Simulation summary

LAK on r2SCAN geometries run on gallium zinc oxide (amorphous, 5 Ga per 1 Zn), Ga atom (bonded to 4 O and 1 H; to 4 O without the defect; 1.78 Å from the defect) at an O vacancy holding two H (charge 0; as two H on metals; the missing O was bonded to 3 Ga; nearest metals Ga at 1.7 Å, Ga at 1.9 Å, Ga at 2.0 Å, Ga at 3.2 Å and Zn at 3.2 Å) (remark: such values missed their lab check; a learned potential made the glass; includes a lasting rearrangement of the glass) finished: ⁷¹Ga QCC (C_Q) = 18.6 MHz